First-principles data

HSE06 predicts that a substitutional vanadium impurity at the Sn site in thoreaulite (SnTa2O6) (substitution level 1/4) has a lattice parameter a of 17.29 Å, a length of lattice vector b of 4.861 Å, a lattice parameter c of 5.567 Å, a mean dopant–neighbour distance over the 4 closest atoms of 2.056 Å and a per-atom volume change ΔV/V0 of -0.070 %.